Calculated properties

* Nb3Ta on amorphous SiO2: r²SCAN (remark: a learned potential made the glass) unrelaxed work of separation 2.202 J m⁻²
* Mg2FeRh3 (space group P4/mmm): r²SCAN + spin-orbit coupling magnetic anisotropy energy density -0.65 MJ/m³, magneto-crystalline anisotropy energy E_MCA -0.35 meV per magnetic atom
* Ba2Ag (space group C2/m): r²SCAN silver electric field gradient (V_zz) -3.80 ×10²¹ V/m², silver electric field gradient (EFG) asymmetry parameter 0.30
* tuite (tricalcium orthophosphate), N replacing O (N_O), Wyck. 18h, x/a = 0.16, y/b = 0.84, z/c = 0.57, allowed chemical potentials that minimize the defect's E_f: r²SCAN with HSE06 band edges (remark: further charges may be stable) formation energy in the +1 charge state with the Fermi level at the valence band maximum 0.41 eV
* AuRu2Pa (space group #123), recoil-free γ-ray resonance absorption by gold-197: r²SCAN Au quadrupole splitting -1.04 mm/s, gold electric field gradient (V_zz) -9.82 ×10²¹ V/m², gold electric field gradient (EFG) asymmetry parameter 0.00
* RbC6O2Br4 (space group #19): r²SCAN ΔE_f -0.30 eV atom⁻¹
* chalcopyrite silver selenogallate, r2SCAN-optimized structure: G₀W₀@r²SCAN calculated E_gap 1.66 eV; vs observed: band gap = 1.83 eV (direct)
* half-Heusler RhScTe: GW (G₀W₀@r²SCAN) calculated E_gap 0.78 eV
* β-silver vanadium trioxide (space group #8), Mo replacing vanadium (Mo_V), lattice site 2a (0.42 0 0.64), host decomposition products as atomic reservoirs: r²SCAN with HSE06 band edges formation energy in the +1 charge state with the Fermi level at the valence band maximum -1.26 eV, formation energy in the 0 charge state with the Fermi level at the valence band maximum 1.02 eV
* BiOCl(001) [P4/nmm] on top of RbHoS2(10-11) [R-3m]: r²SCAN+rVV10 with HSE06 band edges (remark: 4f levels left out; this method missed its lab check) barrier height for electrons going from the substrate to the film -2.78 eV
* Li3Zn2Sn4 (space group P63/mmc), electrons: HSE06 + spin-orbit coupling S at carrier concentration 1e+18 cm⁻³ and T = 300 K 6 μV K⁻¹, S at carrier concentration 1e+19 cm⁻³ and T = 300 K 6 μV K⁻¹, S at carrier concentration 1e+20 cm⁻³ and T = 300 K 6 μV K⁻¹
* SmCoC2 (space group Amm2): r²SCAN ΔE_f -0.34 eV atom⁻¹
* Ga3Rh4Mn (space group #47): r²SCAN + spin-orbit coupling m_orb(Mn) for M ∥ a 0.019 μ_B, Mn orbital magnetic moment (spin quantization axis along c) 0.017 μ_B
* FeGeIrO6 (space group P-31c), 193Ir Mössbauer spectrum: r²SCAN Ir quadrupole splitting 1.05 mm/s, iridium electric field gradient (V_zz) 6.79 ×10²¹ V/m², iridium electric field gradient (EFG) asymmetry parameter 0.00
* Zn2AuMg3 (space group #65): r²SCAN gold electric field gradient (V_zz) 2.49 ×10²¹ V/m², gold electric field gradient (EFG) asymmetry parameter 0.50, size of the Au NMR quadrupolar coupling C_Q 32.9 MHz, highest Au NQR frequency 17.1 MHz
* PtNiCo4 (space group #47): r²SCAN + spin-orbit coupling Pt orbital magnetic moment (spin quantization axis along c) 0.097 μ_B, Pt orbital magnetic moment (spin quantization axis along b) 0.093 μ_B
* I-42d CuAlSe2(101) on I-42d MgGeP2(101), fit 2: HSE (remark: this method missed its lab check) barrier height for holes going from the film to the substrate 0.05 eV
* BaPt2In (space group P63/mmc): r²SCAN visible light transmittance of a 10 nm film 43 %
* LHO pyrochlore, missing Hf atom (v_Hf): r²SCAN with HSE06 band edges trap level E_t − E_v (4+/+) 1.25 eV, trap depth E_c − E_t (4+/+) 4.73 eV
* Zn2CuSr2P3 (space group #194), hole carriers: r²SCAN + spin-orbit coupling (remark: The undoped crystal's own electrons and holes change the coefficient by 10 μV/K or more up to 10¹⁹ per cm³ at 600 K and up to 10²⁰ at 900 K, and the second set's often at heavier doping and lower temperature too. Those values hang on the gap, and on giving electrons and holes the same relaxation time. r2SCAN usually makes a gap too narrow. HSE06 gives these bands a gap of 0.81 eV) (PF/τ)_max (300 K) 8.2 ×10¹⁰ W/(m K² s), (PF/τ)_max (600 K) 19 ×10¹⁰ W/(m K² s), (PF/τ)_max (900 K) 27 ×10¹⁰ W/(m K² s)
* Bi2Ge3Se6 (space group R3m), holes: HSE06 + spin-orbit coupling (PF/τ)_max (300 K) 0.13 ×10¹⁰ W/(m K² s), (PF/τ)_max (600 K) 0.18 ×10¹⁰ W/(m K² s), (PF/τ)_max (900 K) 0.41 ×10¹⁰ W/(m K² s)
* Ga2Se2S (space group Imm2): r²SCAN+rVV10 1D u_rms(Ga) at 298 K 0.106 Å, 1D u_rms(Se) at 298 K 0.102 Å, 1D u_rms(S) at 298 K 0.118 Å
* Al6IrSr (space group #123), recoil-free γ-ray resonance absorption by iridium-193: r²SCAN Ir quadrupole splitting 1.33 mm/s, iridium electric field gradient (V_zz) 8.60 ×10²¹ V/m², iridium electric field gradient (EFG) asymmetry parameter 0.00
* Ti2KCl6 (space group #12): r²SCAN+U+rVV10 shifted to the HSE06 gap maximum theoretical PV efficiency for a 0.5-micrometer-thick absorber (direct absorption only) 20.2 %
* C2/m BiSe2(10-1) on P42/nmc Zn3P2(101): r²SCAN+rVV10 interface dipole Δ 1.11 eV
* Al3Y4 (space group #191): r²SCAN aluminum electric field gradient (V_zz) 2.03 ×10²¹ V/m², aluminum electric field gradient (EFG) asymmetry parameter 0.26, size of the Al NMR quadrupolar coupling C_Q 7.20 MHz, highest Al NQR frequency 2.13 MHz
* MgSiAs2(101) [I-42d] on top of ZnSnP2(101) [I-42d], fit 2: r²SCAN+rVV10 with HSE06 band edges (remark: not checked against measurements) barrier height for holes going from the film to the substrate -0.15 eV, barrier height for electrons going from the substrate to the film -0.11 eV
* 1T-platinum disulphide (space group #164), N replacing S (N_S): HSE trap level E_t − E_v (0/-) 0.89 eV, trap depth E_c − E_t (0/-) 0.33 eV
* strontium zirconium selenide (space group #62): HSE06 + spin-orbit coupling σ/τ at zero doping and T = 300 K 1.7e-06 ×10¹⁸ per Ω m s
* Mg4P6N12Te (space group I-43m): r²SCAN hole polaron effective mass 4.3 mₑ
* Sn2Ag3Si3P6 (space group #217), calculated at 300 K: r²SCAN frequency ω at which the normalized cumulative κ_L of 100 nm grains reaches 50% 42 cm⁻¹, frequency ω at which the normalized cumulative κ_L of 100 nm grains reaches 90% 289 cm⁻¹
* AuCs2PS4 (space group #57): r²SCAN+rVV10 gold electric field gradient (V_zz) -55.2 ×10²¹ V/m², gold electric field gradient (EFG) asymmetry parameter 0.01, size of the Au NMR quadrupolar coupling C_Q 730 MHz, highest Au NQR frequency 365 MHz